[SevenNet-0 (machine-learned potential)] Pt3Cu2Al (Cmmm): heat of formation = -0.56 eV atom⁻¹
[r2SCAN+D3(BJ)] Au4TeSe5 (I4/m, tetragonal) (remark: doubtful: it includes the strain energy of another functional's geometry): heat of formation = 0.05 eV atom⁻¹
[DFT (PBEsol)] SnSi5N8 (Pm, monoclinic): heat of formation = -0.93 eV atom⁻¹
[hybrid DFT (HSE06)] CdHg4SeTe4 (Imm2, orthorhombic): heat of formation = -0.36 eV atom⁻¹
[RPA@r2SCAN] TaRh (P4/mmm) (remark: doubtful: it includes the strain energy of another functional's geometry): heat of formation = -0.48 eV atom⁻¹
[vdW-DF3-opt2] Sn6GeSi5 (P3m1, trigonal): heat of formation = 0.16 eV atom⁻¹
[DFT (r2SCAN)] BaTi2InO6 (Cm, monoclinic): heat of formation = -2.84 eV atom⁻¹
[MACE-MPA-0 (machine-learned potential)] Au2Bi2ZrO4Se2 (I4/mmm, tetragonal) (remark: doubtful: it includes the strain energy of another functional's geometry): heat of formation = -1.29 eV atom⁻¹
[PET-OMat-S (machine-learned potential)] AgBiS2 (R-3m): heat of formation = -0.23 eV atom⁻¹; vs experiment: AgBiS2 (phase not stated): formation enthalpy -118.6 kJ/mol, or -0.3073 eV/atom (298 K, EMF)
[DFT (r2SCAN)] AgAsF4 (Pmn21, orthorhombic) (remark: doubtful: it includes the strain energy of another functional's geometry): heat of formation = -1.74 eV atom⁻¹
[DFT (PBEsol)] PbCrF6 (Fm-3m, cubic): heat of formation = -2.42 eV atom⁻¹
[PET-MAD-S 1.6 (machine-learned potential)] Cs2RbCd12As9 (Cmmm): heat of formation = -0.36 eV atom⁻¹
[MACE-MPA-0 (machine-learned potential)] Nb4B2TiSe (P-6m2, hexagonal): heat of formation = -0.44 eV atom⁻¹
[DFT (PBEsol)] Ag8Al3Ga3 (Pm, monoclinic), Pm order with 67% unlike pairs: heat of formation = -0.04 eV atom⁻¹
[vdW-DF3-opt1] Zr2TiS6 (P-31c) (remark: doubtful: it includes the strain energy of another functional's geometry): heat of formation = -1.64 eV atom⁻¹
[DFT (r2SCAN)] Fe7Pd (Pmmm): heat of formation = -0.02 eV atom⁻¹